r2SCAN run on Ag6Si (No. 166) finished: formation energy per atom = 0.14 eV/atom
HSE06 run on V5Mo (No. 164) (remark: doubtful: it relaxed to a cell whose proportions differ from the given one's by over 8%) finished: formation energy per atom = -0.07 eV/atom
r2SCAN run on MgY2O4 (No. 64) finished: formation energy per atom = -3.53 eV/atom
LDA run on ZnNi5 (No. 65) (remark: doubtful: it includes the strain energy of another functional's geometry) finished: formation energy per atom = -0.08 eV/atom